Calculated properties

WC predicts that tetragonal Ga<sub>2</sub>Ni<sub>12</sub>WTa (space group I4/mmm, tetragonal) (remark: doubtful: it includes the strain energy of another functional's geometry) has an energy of mixing from WNi6Ga and TaNi6Ga in the P4/mmm structure of -3.308 meV/atom.